## KLaSn2O6 (Amm2), -1% biaxial strain in the (010) plane
HSE06@PBE results
calculated bandgap energy: 2.87 eV

## wurtzite SiGe (P63mc)
hybrid DFT (HSE06) results
calculated bandgap energy: 1.02 eV
experiment: Si0.5Ge0.5 (alloy, amorphous): optical gap = 1.43 eV (film, hydrogenated a-Si,Ge:H, about 50 at.% Ge, magnetron sputtered, Tauc plot)

## Ca2SeTe (R-3m), -3% (10-10) biaxial strain, out-of-plane dimension fixed
HSE06@PBE results
calculated bandgap energy: 2.28 eV

## Nd2NiO4 (Fmmm), at 10 GPa
DFT (r2SCAN) results
calculated bandgap energy: 0.17 eV

## SnSiGe2 (P3m1), +1.5% (0001) biaxial strain
DFT-PBEsol results
calculated bandgap energy: 0.00 eV

## hexagonal WO3 (P6/mmm), +1.6% uniaxial strain along [0001], other dimensions held
HSE06@PBE results
calculated bandgap energy: 2.17 eV
experiment: WO3 (hexagonal, P6/mmm): optical gap = 3.17 eV (nanostructure, hydrothermal nanosheet film grown with 20% ethanol, UV-Vis Tauc plot)

## WMoSTe3 (Imm2), -3% (010) biaxial strain, out-of-plane dimension fixed
DFT (LDA) results
calculated bandgap energy: 0.34 eV

## CdZnS2 (P-4m2)
DFT (LDA) results
calculated bandgap energy: 1.18 eV

## ScFe2BiO6 (R3)
LAK results
calculated bandgap energy: 0.00 eV

## SnSSe, two-dimensional (2D) nanosheet
HSE03 results
calculated bandgap energy: 1.49 eV

## Hf2ZrTiO8 (P-42m), -1.5% (001) biaxial strain, out-of-plane dimension fixed
hybrid DFT (HSE06) results
calculated bandgap energy: 5.22 eV

## InAlPAs (Pmm2), -3% (001) biaxial strain
DFT-PBEsol results
calculated bandgap energy: 0.86 eV

## PbNbO3 (Pm-3m)
WC results
calculated bandgap energy: 0.00 eV

## Ti2CrN3 (C2/m), +4.5% shear, axes [010] and [001]
DFT (r2SCAN) results
calculated bandgap energy: 0.00 eV

## ThGeO4 (I41/amd)
hybrid DFT (HSE06) results
calculated bandgap energy: 5.82 eV

## AlBNP (P3m1)
GW (G0W0 from PBE) results
remark: doubtful: the step to a band edge, which was taken from another method's bands, may not hold here
calculated bandgap energy: 2.22 eV